Simulation summary

Q: What does transition-state theory on optB88-vdW//r2SCAN+rVV10 give for octylphosphonic acid adsorbed on amorphous HfO2 with 6.7 OH per nm² (2.39 nm² cell, gas at 10 Pa) (remark: not checked against measurements; one patch of a glass that a learned potential made)?
A: The log10 of the equilibrium fractional coverage by the intact molecule at 250 °C, ignoring reactions is 0.0.

Q: What does transition-state theory on HSE06-D3(BJ)//r2SCAN+rVV10 give for the reaction O-H* + AlHMe2 → O-AlHMe* + CH4 (AlHMe2 = hydridodimethylaluminium) at a full inhibitor layer of (dimethylamino)trimethylsilane (bound by SiMe3(NMe2) + H* → SiC3H9* + C2H7N; 2.8 per nm²) on amorphous SiO<sub>2</sub> with 4.1×10¹⁴ OH/cm² (A = 1.45 nm², P = 10 Pa) (remark: not checked against measurements; one patch of a glass that a learned potential made; the slab has a lower form; with estimated vibrations)?
A: The Arrhenius activation energy of the reaction from the adsorbed state at 250 °C is 0.90 eV, the log10 k<sub>fwd</sub> (k<sub>fwd</sub> in s⁻¹, adsorbed reactant) at 250 °C is 4.6, the lg(k<sub>rev</sub>/s⁻¹), T = 250 °C is -8.3 and the log10 of the reaction probability per impingement at T = 250 °C is -8.6.

Q: What does transition-state theory on rev-vdW-DF2//r2SCAN+rVV10 give for the reaction [C4H11O3P]* + Mo(cht)(CO)3 → [C4H11O3P]Mo(cht)(CO)2* + CO (Mo(cht)(CO)3 = tricarbonyl(cycloheptatriene)molybdenum) at a full inhibitor layer of butylphosphonic acid (bound by BuPO3H2 → PC4H10O3* + ½ H2; 5.4 per nm²) on clean (110) surface of tungsten (A = 1.48 nm², P = 10 Pa) (remark: not checked against measurements; from a constrained structure, not a true saddle; with estimated vibrations)?
A: The Arrhenius activation energy of the reaction from the adsorbed state at 250 °C is 6.25 eV, the log10 k<sub>fwd</sub> (k<sub>fwd</sub> in s⁻¹, adsorbed reactant) at 250 °C is -50.9 and the log10 of the reaction probability per impingement at T = 250 °C is -64.6.

Q: What does transition-state theory on optB88-vdW//r2SCAN+rVV10 give for H2O adsorbed on a full inhibitor layer of thiophene (bound by thiophene → C4H3S* + ½ H2; 4.7 per nm²) on clean (111) surface of copper (A = 1.48 nm², P = 10 Pa) (remark: r2SCAN+rVV10 missed its lab check on layers' densities and losses; includes a rearrangement of the surface; the reference surface relaxed to a lower form)?
A: The log10 of the equilibrium fractional coverage by the intact molecule at 250 °C, ignoring reactions is -8.6.

Task: estimate the optB88-vdW//r2SCAN+rVV10 result for tricarbonyl(1,3-cyclohexadiene)ruthenium adsorbed on a full inhibitor layer of ethanol (bound by EtOH → C2H5O* + ½ H2; 6.7 per nm²) on clean TiN (100) facet (1.78 nm² periodic slab model) (remark: not checked against measurements; its electronic state is in doubt).
Answer: E<sub>ads</sub> of the molecule (negative = bound) -0.61 eV

Task: estimate the r2SCAN+rVV10 result for the reaction [C6H5N]H* + Rh(acac)3 → [C6H5N]Rh(acac)2* + Hacac (Rh(acac)3 = tris(acetylacetonato)rhodium) at a full inhibitor layer of aniline (bound by aniline → C6H6N* + ½ H2; 1.9 per nm²) on clean (0001) surface of ruthenium (1.57 nm² periodic slab model).
Answer: atoms-in-molecules (AIM) charge of the reacting N atom at the transition state -1.07 e, atoms-in-molecules (AIM) charge of the reacting H atom at the transition state 0.64 e, atoms-in-molecules (AIM) charge of the reacting Rh atom at the transition state 1.38 e and atoms-in-molecules (AIM) charge of the reacting O atom at the transition state -1.20 e